First-principles data

1. Ba3Ta6Si4O26 (space group P-62m), (10-10) surface, ending in 2 O over Ba, from the bulk band edges: HSE06 EA 3.8 eV
2. Bi6 O16 S2 Zn1 (space group C2), (0 0 1) face, terminated by a half-occupied layer of O over O, from the bulk band edges: r2SCAN EA 3.7 eV
3. monazite lanthanum(III) phosphate, (0 1 0) face, terminated by O over O and LaPO, from the bulk band edges: r2SCAN EA 2.0 eV
4. Ir1 La2 Mg1 O6 (space group P21/c), (0 1 0) face, terminated by a half-occupied layer of O over a half-occupied layer of O, La, O, MgIr, O, La and 2 O, from the bulk band edges: HSE06 EA 3.5 eV
5. WO3 (space group Pbcn), (010) surface, ending in O over WO, from the bulk band edges: r2SCAN EA 6.3 eV [experiment: WO3 (P21/c): electron affinity = 6.4 eV]
6. trithallium phosphate (space group P63), (13-40) face, terminated by a half-occupied layer of Tl2O2 over 2 Tl, PO, 2 O, a half-occupied layer of Tl2O2 and 2 Tl, from the bulk band edges: r2SCAN EA 2.3 eV
7. Ca2 N3 Ta1 (space group Cmc21), (0 1 0) face, terminated by N over Ca2Ta, from the bulk band edges: r2SCAN EA 0.4 eV
8. cobalt monogermanide (space group Pnma), (0 1 1) face, terminated by Ge over Co, from the bulk band edges: HSE06 EA 3.4 eV
9. La1 Ni1 Sb1 (space group F-43m), (1 1 1) face, terminated by Sb over Ni, from the bulk band edges: HSE06 EA 4.7 eV
10. Hg1 Se4 Sn1 Tl2 (space group I-42m), (1 1 0) face, terminated by a half-occupied layer of Tl over Se, from the bulk band edges: r2SCAN+rVV10 EA 3.6 eV
11. C2 F1 K1 O4 Sn1 (space group P21/c), (1 0 1) face, terminated by 2 O (out of 3 O) over SnC, C, O (out of 3 O) and OF, from the bulk band edges: r2SCAN+rVV10 EA 3.3 eV
12. Mn2 Na3 O6 Sb1 (space group C2/m), (1 3 1) face, terminated by O over Na3Mn2SbO4, from the bulk band edges: HSE06 EA 1.9 eV
13. cobalt orthogermanate (space group R-3m), (01-12) face, terminated by Co2O4 over Ge, from the bulk band edges: r2SCAN+U EA 3.7 eV
14. Cu1 Hf1 S4 Y1 (space group Imma), (0 1 1) face, terminated by a half-occupied layer of Y over Cu, from the bulk band edges: r2SCAN EA 3.3 eV
15. Ca3 Mo1 O6 (space group R-3), (01-12) face, terminated by CaO2 over Ca, from the bulk band edges: r2SCAN EA 1.9 eV
16. Ba1 Hf2 O5 (space group C2/m), (0 1 0) face, terminated by Ba1 Hf2 O5 over Ba1 Hf2 O5, from the bulk band edges: HSE06 EA 0.7 eV